Computed values

Crystal; Symmetry; System; Method; Remark; Result
gas-phase reaction CrCp2 + NH3 → CrCp(NH2) + CpH; -; -; transition-state theory on ωB97M-V//PBE0-D3(BJ); "not checked against measurements; unsure, as CCSD(T) disagrees; a ground state's spin is unsure; the products need a change of spin; the barrier from the reactants' complex may be much higher"; "log10 k_eff (s⁻¹) per molecule at 100 Pa co-reactant pressure and 200 °C -18.0; log10 k_eff (s⁻¹) per molecule at 100 Pa co-reactant pressure and 300 °C -14.4; log10 k_eff (s⁻¹) per molecule at 100 Pa co-reactant pressure and 400 °C -11.9"
Al2O3 on Si(001); -; "Si atom (bonded to 4 Si at 2.34 to 2.41 Å; 1.7 Å into the Si from the interface) in a stack"; PBEsol ΔSCF on HSE06 geometries; "atoms' shifts narrowly missed their lab check; one small model of the interface; the frozen core made Si's shifts 12% too large in test molecules"; "silicon 2p binding energy minus its average over the interior of the Si layer -0.17 eV; Si 2p BE shift due to initial-state effects, relative to the average BE inside the Si -0.20 eV; electronic relaxation contribution to the Si 2p BE shift from the average over interior atoms of the silicon layer 0.03 eV"
interstitial F in amorphous Ga-Zn oxide (Ga:Zn = 2:1); -; at a site where it rests at charge -1 as a fluoride ion, with F bonded to Zn at 1.97 Å, Zn at 2.03 Å, Zn at 2.48 Å, Fermi level at the conduction band minimum, against ½F2; DD-PBE0; "a learned potential made the glass; not checked against measurements; one site in one model"; E^f (q = -1) -4.28 eV
4H-SiC(0001), with one H on each top Si atom; -; reaction Si-H* + SiMe3(NMe2) → Si-SiMe3* + HNMe2 (ligand exchange on a hydrogen-ended surface), 0.98 nm² cell; r2SCAN+rVV10; on the hexagonally stacked one of this polytype's two terraces; "ZPE(TS) − ZPE(adsorbed state) 0.06 eV; zero-point energy correction to the transition-state energy relative to the separated reactants 0.06 eV; ZPE correction to the adsorption energy of the unreacted adsorbed state 0.00 eV; ΔE_ZPE of the overall reaction, from separated reactants to separated products 0.08 eV"
InGaZnO4 (amorphous, quench rate = 270 K/ps); -; O atom (bonded to 3 In and 1 Ga at 1.95 to 2.20 Å), defect-free, quenched sample 1; LAK on r2SCAN geometries; "such values missed their lab check; a learned potential made the glass"; oxygen-17 quadrupolar coupling C_Q 1.17 MHz
NbSi2; P6222; Pt-on-Nb substitution; LAK + defect scattering theory; not checked against measurements; average residual resistivity per at.% over crystal directions, dilute limit 81.2 μΩ cm per at.%
biaxially strained H-covered Si(001)-(2×1), ε = −1.5%; -; reaction H* + H* → H2(g) (recombinative desorption) with one atom from each of two neighbouring top atoms that aren't dimerised (SiH-H and SiH-H), 2.29 nm² cell; RPBE//r2SCAN+rVV10; "r2SCAN+rVV10 missed its lab check on barriers; a lower path may exist"; "activation energy barrier (Ea) 2.52 eV; reverse barrier from the adsorbed products 2.64 eV"
Si–N bond cleavage in Si(CH3)(OH)2-NHSiH3 (a cluster model of SiCN) by OH⁻ in aqueous solution; -; 3 further explicit waters, etchant at 1 mol/L, associative path; B3LYP-D4/C-PCM; "this method missed its lab check; ωB97M-V's Si-N barriers are far below those from measured etch rates"; Gibbs free energy rise ΔG (25 °C, between the two barrier-defining points of ωB97M-V) 82.3 kJ/mol
gas-phase dissociative electron attachment e⁻ + ZnHMe → ZnH + CH3⁻; -; -; B2GP-PLYP-D3(BJ)//ωB97X-D3(BJ); not checked against measurements; thermochemical threshold at 0 K 3.12 eV
reaction Al(CH3CH(CH2)CH3)2(iPr-amd)* → Al(CH3CH(CH2)CH3)2* + iPr-amd* on Al/Co-terminated CoAl(110); -; iPr-amd: N,N'-diisopropylacetamidinate; harmonic transition-state theory on RPBE//rev-vdW-DF2; -; "log10 of the reverse rate coefficient in s⁻¹ per surface site at 300 °C, for unit coverages of the reacting species 4.6; log10 of the fraction of gas-phase collisions with the surface that lead to reaction at 300 °C -26.0"
ZrO2; Pca21; Nb-on-Zr substitution; DD-RSH-CAM; this method missed its lab check; "highest stable charge q 1 e; lowest stable charge state -1 e"
bixbyite In2O3; Ia-3; S on O's site, net spin 0 μB at charge +6 and 1 μB at charge +5; HISS; "it has rearranged away from the named sites; the same atoms are lower as another defect; one charge is never the lowest (negative U); an unsure charge correction; one vibration describes it poorly; the host also self-traps holes; such barriers missed their lab check, and real ones can be far lower"; classical barrier for hole capture at charge state +5 (configuration-coordinate diagram) 0.51 eV